DFT results

Crystal	Space group	Method	Remark	Result
6H-perovskite Ba3NiRu2O9	-	r2SCAN	-	magnetic moment 0.00 μB/atom
KCrBr3	C2/c, No. 15	r2SCAN	-	volume 30.5 Å³/atom
MgBe2As2	P-3m1, No. 164	r2SCAN	-	formation energy -0.44 eV/atom
Na3LiO2	Ibam	r2SCAN	-	density 2.25 g/cm³; cohesive energy 3.20 eV/atom
Na3CuFe2O6	C2, No. 5	r2SCAN	-	largest atomic moment 3.80 μB; magnetisation 0.00 T; lead of parallel spins over the best other order -13 meV per magnetic atom
FeCoBeP	P4/nmm, No. 129	PBE	-	largest atomic moment 0.27 μB; magnetisation 0.07 T; size of the spin polarisation at Fermi level 31 %; lead of parallel spins over the best other order -0.2 meV per magnetic atom
As2NH3I4	P1, No. 1	HSE06	-	computed band gap 2.69 eV
terbium metaborate (TbB3O6)	P21, No. 4	PBE	4f moments left out	magnetic moment 0.00 μB/atom
Ba(OH)2·H2O	Cm	r²SCAN+rVV10	-	computed band gap 5.06 eV
NaGaBr2Cl2	Fmm2, No. 42	r²SCAN+rVV10	-	energy above competing phases 24 meV/atom
LiNiN	Pmc21, No. 26	r2SCAN	-	magnetic moment 0.00 μB/atom
LuZrOsCu	P4/nmm, No. 129	r2SCAN	-	magnetic moment 0.00 μB/atom
CaAl2Te4	I422, No. 97	r²SCAN+rVV10	-	magnetic moment 0.00 μB/atom
Y4MgNi2BiF	I4/mcm	r2SCAN	-	volume 21.9 Å³/atom
K4PdSn4	I-4	r2SCAN	-	volume 43.1 Å³/atom
RbNaMoO4	P3, No. 143	r²SCANh	-	formation energy -2.22 eV/atom